Crystal & System & Method & Remark & ω$_{harm}$ [1/cm] & Harmonic vibrational frequency with the defect's ¹⁴N replaced by ¹⁵N [1/cm] & Harmonic vibrational frequency with ¹⁸O substituted for ¹⁶O at an O site 1.40 Å from the defect N atom [1/cm] \\
\hline
m-HfO$_2$ & N interstitial, charge 0, at a 3-fold site of O, C1 symmetry, local vibrational mode: the only one, mainly a stretch of O-N & r2SCAN & its lab check passed, but had no case like this & 996 & 980 & 968 \\